DFT results

When a Pb-on-As substitution in trigonal HfTiAsP (No. 164) (on 1 of 8 sublattice sites) is calculated with r2SCAN meta-GGA, the mean density of states in a window of roughly ±0.4 eV centred on E$_F$ is 0.376 states/eV per atom. We ran Stillinger-Weber (force field) on Hg4S3Se (Pmn21) and found that its bulk modulus is 64 GPa. When a Co-on-Ga substitution in zinc-blende gallium nitride (on 1 of 16 sublattice sites) is calculated with r2SCAN meta-GGA (remark: doubtful: the run may have ended in a false, metastable or unconverged electronic or spin state), the substitution energy is 2.84 eV. When the (110) orthorhombic Mg$_4$La$_2$PtAg surface (No. 38) (3.9 Å thin film) is calculated with HSE06 hybrid DFT, the mean density of states in a window of roughly ±0.2 eV centred on E$_F$ is 0.704 states/eV per atom.